Simulation summary

Hf2SSe3 (space group P-3m1), P-3m1 order with 12% unlike pairs / PET-OMat-S+D3(BJ) (machine-learned potential) / relative energy vs. P3m1 ordering -0.402 meV atom⁻¹
ordered In₀.₅Al₀.₅N (space group Cm), Cm order with 54% unlike pairs / GGA-PBE (remark: doubtful: it includes the strain energy of another functional's geometry) / relative energy vs. P3m1 ordering -33.91 meV atom⁻¹
ordered WS₁.₅Se₀.₅ (space group P3̄m1) / LDA (remark: doubtful: it includes the strain energy of another functional's geometry) / relative energy vs. P3m1 ordering 1.066 meV atom⁻¹
ordered ZnSe₀.₅Te₀.₅ (space group Pmc2₁) / PBE+D3(BJ) / relative energy vs. P3m1 ordering -13.06 meV atom⁻¹
ordered MoS₀.₅Se₁.₅ (space group P6̄m2) / r2SCAN+D3(BJ)-ATM / relative energy vs. P3m1 ordering 0.908 meV atom⁻¹